1. Ga5V4O16(PO4)·H2O [P1]: HSEsol ΔH_f -2.15 eV/atom
2. Mg9PdSi10P20 [I-4]: r2SCAN ΔH_f -0.49 eV/atom
3. Ca3 Ga1 N3 [P6_3/m]: r2SCAN ΔH_f -0.96 eV/atom
4. Se2 Si1 [C2/c]: r2SCAN+D4 ΔH_f -0.48 eV/atom [experiment: Se2 Si1 (phase not stated): formation enthalpy -177.6 kJ/mol, or -0.6136 eV/atom (single crystal, 298.15 K, fluorine combustion calorimetry)]